Simulation summary

Q: What does r²SCAN+rVV10 give for LiNaTe2Zn (P3m1)?
A: The formation energy is -0.90 eV per atom.